DFT results

r²SCAN run on diamond cubic Si [Fd-3m, No. 227], Zr at an interstitial site (Zr_{i}), total magnetization (μB): 3 for q = +1, 2 for q = 0 (remark: the spin is unsure; such energies were too low in their lab check) finished: vertical optical emission energy, conduction band to defect, charge +1 before capture = 0.17 eV, vertical photoionisation energy for electron release from charge state 0 = 0.26 eV, vertical photoluminescence energy for hole capture at charge 0 = 0.51 eV, Franck-Condon photoionization energy for hole release from charge +1 = 0.61 eV
r²SCAN run on corundum (Al2O3), Sb dopant on an Al site (SbAl), total magnetization (μB): 0 for q = +2, 1 for q = +1 (remark: one charge is never the lowest (negative U); such energies were too low in their lab check) finished: vertical optical emission energy, conduction band to defect, charge +2 before capture = 1.72 eV, vertical photoionisation energy for electron release from charge state +1 = 5.43 eV, vertical photoluminescence energy for hole capture at charge +1 = 1.72 eV, Franck-Condon photoionization energy for hole release from charge +2 = 5.43 eV